Calculated properties

Formula & Symmetry & Case & Theory & Result \\
\hline
monoclinic In2GaAlSb4 & Pm, monoclinic & V_In^× center (site 3 of 4), 32-atom cell, from the pure elements & PET-OMAD-S (machine-learned potential) & formation energy 2.17 eV \\
monoclinic Fe3Pd4Ni2 & C2/m, monoclinic & - & r²SCAN & mean distance from Pd to its 12 nearest neighbours 2.661 Å \\